thermal ALD of TiSi2 on Si-terminated C49-TiSi2(021) (axes a < c < b) from Ti(N(CH3)2)4, then SiH4, then H2, doses: 10 Pa for 2 s then 100 Pa for 10 s then 100 Pa for 10 s, with 5 s purges
functional: a mean-field microkinetic model on rev-vdW-DF2 (worse than guessing on published processes)
remark: this model missed its lab check; the model has no sink for the precursor's carbon, so any that stays limits growth; no growth of TiSi2, with solid Si3N4 favoured; that may be false, as this functional puts deposition too far uphill
net growth per cycle (GPC) of Si at 100 °C: 0.00 atoms/nm²
net growth per cycle (GPC) of Ti at 100 °C: 0.00 atoms/nm²
net growth per cycle (GPC) of Si at 200 °C: 0.00 atoms/nm²
net growth per cycle (GPC) of Ti at 200 °C: 0.00 atoms/nm²